First-principles data

HISS gives W on Zn's site with added H near the interface of amorphous Al2O3 on amorphous InGaZn4O7 (0.0 Å into the amorphous Al2O3 from interface 1) (remark: one site in one model; one charge is only metastable; the glass itself may hold the carrier; the passivant doesn't stay bonded at the defect; includes a wider rearrangement of the stack; its depth differs with its charge; the same calculation in HSE06 missed its lab check) a +2/+1 CTL referenced to the VBM of amorphous InGaZn4O7 of 4.25 eV.
DFT (r2SCAN) gives a regular O atom (as a self-trapping site) near the interface of amorphous HfO2 on amorphous InGaZn4O7 (layer: amorphous HfO2, distance from interface 1: 3.7 Å, bonded atoms: 2 Hf) (remark: one site in one model; a metastable level in HSE06; the glass itself may hold the carrier; the same calculation in HSE06 missed its lab check) a +1/0 CTL referenced to the VBM of amorphous InGaZn4O7 of 0.31 eV.